Simulation summary

When Fr6H2BrCl3 (Cm) (+1.5% (100) biaxial strain) is calculated with DFT (r2SCAN), the longest distance from Cl to its first shell of neighbours is 3.603 Å and the strain normal to the (100) plane is -1.715 %.

We ran DFT (r2SCAN) on PdTl2Cl3Br (Amm2) (-1.6% axial strain in the [001] direction) and found that its longest distance from Cl to its first shell of neighbours is 2.332 Å and its mean transverse strain is 0.492 %.

When AgBrCl (P21/m) (-1% uniaxial strain along [010]) is calculated with r2SCAN+D3(BJ), the longest distance from Cl to its first shell of neighbours is 2.476 Å and the mean transverse strain is 0.378 %.

When TaRbSCl4 (C2) (+1% (010) biaxial strain) is calculated with DFT (PBEsol), the longest distance from Cl to its first shell of neighbours is 2.368 Å and the strain normal to the (010) plane is -0.746 %.